| Formula | System | Theory | Remark | ΔE_overall per atom removed [eV] |
|---|---|---|---|---|
| β-ZrF4 (-111) surface | reaction Zr* + 4 F* + 4 Ga(NMe2)3(g) → Zr vacancy + Zr(NMe2)4(g) + 4 GaF(NMe2)2(g) at a top Zr atom (originally bonded to 6 F), 1.80 nm² cell | rev-vdW-DF2//r²SCAN+rVV10 | r2SCAN+rVV10 missed its lab check on which materials etch | 3.96 |
| GaF3(01-12) at its fivefold site | reaction Ga* + 3 F* + 2 C2H6(g) → Ga vacancy + GaF(C2H5)2(g) + 2 HF(g) at a top Ga atom (originally bonded to 5 F), 2.01 nm² cell | RPBE//r²SCAN+rVV10 | r2SCAN+rVV10 missed its lab check on which materials etch | 3.98 |